DFT results

A (001) surface slab of Ti (thickness ≈ 12 Å, Sb substituted for the outermost Ti) was studied in DFT-PBE, where its mean density of states in a window of roughly ±0.2 eV centred on E<sub>F</sub> equals 1.047 states/eV per atom. Within DFT-r2SCAN, the (111) surface of Ru [Fm-3m] (6.6 Å film) is found to have a mean density of states in a window of roughly ±0.2 eV centred on E<sub>F</sub> of 0.940 states/eV per atom. K<sub>2</sub>PdF<sub>4</sub> [No. 139] was studied in revPBE, where its mean density of states in a window of roughly ±0.2 eV centred on E<sub>F</sub> equals 0.257 states/eV per atom. A 2D form of VSe<sub>2</sub> [No. 164] (2-layer) was studied in PBE+D3(BJ), where its mean density of states in a window of roughly ±0.2 eV centred on E<sub>F</sub> equals 0.603 states/eV per atom, its spin polarization around the Fermi energy equals -7.62 % and its largest local spin magnetic moment μ<sub>spin</sub> equals 0.511 μB. Within DFT-PBEsol, the γ-Nb<sub>4</sub>N<sub>3</sub> (100) surface (film thickness 6.5 Å) is found to have a mean density of states in a window of roughly ±0.2 eV centred on E<sub>F</sub> of 0.542 states/eV per atom. the WMo (100) surface [No. 65] (film thickness 6.3 Å) was studied in DFT-PBE, where its mean density of states in a window of roughly ±0.2 eV centred on E<sub>F</sub> equals 1.219 states/eV per atom. Within DFT-PBE, the Mn<sub>3</sub>Sn (0001) surface [No. 194] (film thickness 6.4 Å) is found to have a mean density of states in a window of roughly ±0.2 eV centred on E<sub>F</sub> of 1.196 states/eV per atom, a spin polarization around the Fermi energy of -10.47 % and a largest local spin magnetic moment μ<sub>spin</sub> of 2.621 μB. The (100) surface of Mg4PdZn [C2/m] (5.0 Å film) was studied in DFT-PBEsol, where its mean density of states in a window of roughly ±0.2 eV centred on E<sub>F</sub> equals 0.508 states/eV per atom.